Calculated properties

With SG4, we obtain for a Bi dopant on a Ge site (site 2 of 6) in Ge6Si5C [Pm, #6] (1 of 12 replaced) (remark: doubtful: it includes the strain energy of another functional's geometry) a substitution energy of 1.48 eV. Calculations on a Cd dopant on a Sc site in discandium carbide [P-3m1, #164] (1 of 18 replaced) with rev-vdW-DF2 (remark: doubtful: it includes the strain energy of another functional's geometry) yield a substitution energy of 1.38 eV. Calculations on an In dopant on a Cd site (site 3 of 4) in Cd4Zn4Se7Te [P3m1, #156] (1 of 12 replaced) with DFT (LDA) (remark: doubtful: it includes the strain energy of another functional's geometry) yield a substitution energy of 0.86 eV. With DFT-PBEsol, we obtain for a Se dopant on a S site in Pb2SnSTe2 [P-3m1, #164] (1 of 4 replaced) a substitution energy of 0.01 eV. With r2SCAN+rVV10, we obtain for a Ru dopant on a Ti site in TiPdGe [P31m, #157] (1 of 9 replaced) a substitution energy of 1.94 eV. Calculations on a W dopant on a Nb site in Zr3Nb2MoN6 [P-6m2, #187] (1 of 8 replaced) with DFT-PBEsol yield a substitution energy of 2.03 eV. Calculations on a Se dopant on an O site (next to 2 Si) in K2NiF4-type C2S (1 of 20 replaced) with r2SCAN+rVV10 yield a substitution energy of 8.24 eV. With r2SCAN+SOC, we obtain for a Ge dopant on an As site (site 1 of 3) in Al5As3Sb2 [R3m, #160] (1 of 21 replaced) (remark: doubtful: it includes the strain energy of another functional's geometry) a substitution energy of 1.45 eV. Calculations on a Cl dopant on a F site (site 4 of 5) in NaZr2VF11 [C2/m, #12] (1 of 22 replaced) with hybrid DFT (HSE06) (remark: doubtful: it includes the strain energy of another functional's geometry) yield a substitution energy of 2.74 eV. With DFT-PBEsol, we obtain for a Rh dopant on a Sn site in tin(IV) sulfide [I41/amd, #141] (1 of 8 replaced) a substitution energy of 0.13 eV. With DFT (r2SCAN), we obtain for Mg substituting for Al in AlVO4 [P2/c] (1 in 4) a substitution energy of 2.86 eV. With DFT (r2SCAN), we obtain for S substituting for P in Zn2Sn2PAs3 [C2] (1 in 4) (remark: doubtful) a substitution energy of 0.12 eV.